DFT results

formula, space group, case, method, remark, isotropic hyperfine coupling constant of ¹⁷⁷Hf [MHz], ¹⁷⁷Hf anisotropic hyperfine parameter b (A∥ = a + 2b) [MHz]
monoclinic HfO2, P21/c, "Al on Hf's site next to S on O's site, charge 0, spin 1/2, on the O site with 3 Hf at a mean 2.08 Å, about C1 symmetry, nucleus: Hf with 7 O at 2.04 to 2.27 Å, 3.53 Å from the atom with the most spin", r2SCAN on HSE06 geometries, this charge is never the stable one; the isotropic part lacks core polarization, -9.47, 0.42